* Pt2In [P63/mmc]: HSE06 mean atomic volume 16.8 Å^3/atom
* TaW6Ru [P4/mmm]: PET-OMat-S (machine-learned potential) B0 276 GPa
* WO3 [P-421m, no. 113], +1.5% biaxial strain in the (110) plane, other dimensions held: LAK (remark: doubtful) electron effective mass 0.41 mₑ; vs observed: unstrained WO3 (P21/c): electron mass 0.9 m_e (298 K, approximate value)
* Zr2Ta2NbRu [C2/m]: PET-OMat-S (machine-learned potential) frequency of the lowest Γ-point optical mode (negative values denote imaginary frequencies) 92.05 cm⁻¹
* Si2CN4 [Aea2, no. 41], -1% uniaxial strain along [010]: r2SCAN+rVV10 strain energy 1.618 meV atom⁻¹, axial stress under uniaxial loading (tensile positive) -3.931 GPa
* NaMg5 [P6/mmm, no. 191], on the lattice of SrMg5: HSE06 computed bandgap energy 0.00 eV
* Mg2PtAl [P63/mmc, no. 194]: EAM (force field) frequency of the lowest Γ-point optical mode (negative values denote imaginary frequencies) -27.32 cm⁻¹
* SrPd2Pb2 [P4/nmm, no. 129], on the lattice of SrPd2Sn2: SCAN+rVV10 D(E) averaged from about 0.2 eV below to about 0.2 eV above EF 0.476 states/eV per atom
* NiCo6In [P4/mmm, no. 123]: HSE06 magnetic moment per atom 1.43 μB/atom
* V2WN3 [P3], +1% biaxial strain in the (0001) plane: LDA D(E) averaged from about 0.4 eV below to about 0.4 eV above EF 0.636 states/eV per atom
* Y3ZrRh4 [P4/mmm, no. 123], +2% biaxial strain in the (001) plane: MS-B86bl D(E) averaged from about 0.2 eV below to about 0.2 eV above EF 0.606 states/eV per atom
* Ti6Sc2N [P-3m1, no. 164]: HSE03 (remark: without LO-TO splitting) highest Γ-point phonon frequency 580 cm⁻¹
* CoRu2PdGe4 [Pm, no. 6]: r2SCAN (remark: doubtful: it includes the strain energy of another functional's geometry) E_f -0.28 eV atom⁻¹
* MgHg5Te6 [R32]: PBEsol mean atomic volume 34.3 Å^3/atom
* Th2CrSnN2As2 [P-4m2]: PBEsol magnetic moment per atom 0.38 μB/atom
* MoW3Te8 [Imm2, no. 44]: rev-vdW-DF2 (remark: doubtful) electron effective mass 0.45 mₑ
* HfTiAsB [P63mc, no. 186]: revTPSS D(E) averaged from about 0.2 eV below to about 0.2 eV above EF 0.336 states/eV per atom
* YGaN2 [P3m1]: PBEsol mean atomic volume 14.5 Å^3/atom
* BaSrCaFeO6 [P42/mmc, no. 131]: r2SCAN magnetic moment per atom 0.40 μB/atom
* C22H24S2 [P-1], at 1.5 GPa: HSE06+D3 longest S–neighbour distance in the first coordination sphere 1.733 Å, volume change -9.818 %
* Ti4CoCu3 [I4mm, no. 107]: MGGAC D(E) averaged from about 0.2 eV below to about 0.2 eV above EF 0.738 states/eV per atom
* Ti8Rh [I4/mmm, no. 139]: r2SCAN ρ 5.452 g/cc, average distance from each atom to its closest neighbor 2.726 Å, lattice parameter a 9.831 Å, c-axis length 3.062 Å, ⟨dNN⟩ (Ti site, 14-fold coordination) 2.966 Å
* urea phase I (CH4N2O), at 2 GPa: MGGAC electron effective mass 0.75 mₑ
* Sc2C [P-3m1, no. 164], at 16 GPa: LDA D(E) averaged from about 0.2 eV below to about 0.2 eV above EF 0.876 states/eV per atom, mean magnitude of the group velocity on the Fermi surface 1.994 10⁵ m/s